{"compound": "alpha-cristobalite germanium dioxide(0 0 1) slab", "space_group": "P41212", "system": "film thickness 12.6 Å", "method": "LDA", "IP [eV]": 8.3}
{"compound": "Si5Ge3Sn2", "space_group": "Cm", "method": "HSE06", "calculated energy of the lowest unoccupied state relative to the highest occupied state [eV]": 0.056}